Simulation summary

We ran HSE06 ΔSCF on r2SCAN+rVV10 geometries on a surface Zn atom (bonded to 4 O; 1.2 Å below the adsorbate-free surface's top heavy atom; one of 4 alike) beside reacted Si2Cl6 (split into Cl5Si2 (on O) and Cl (on Zn)) on hydroxylated wurtzite ZnO(0001), with 5.6 bridging OH per nm² (coverage 0.92 per nm²) (remark: its lab check passed, but had no case like this; the slab has an unscreened polarization field; the slab's own field lowers the top's lines by roughly 0.2 eV against the substrate's; other products may be lower) and found that its core-level Zn 2p3/2 binding-energy shift (relative to the substrate's own line) is 0.44 eV.